Calculated properties

1. La4Sn3 (I-43d), (100) surface: r2SCAN meta-GGA surface energy 0.90 J/m^2
2. Ac2O2(O2) (#12): r2SCAN meta-GGA mean atomic volume 17.2 Å³ per atom